DFT results

orthorhombic PbBr$_{2}$
functional: r²SCAN+rVV10
bulk modulus K: 27 GPa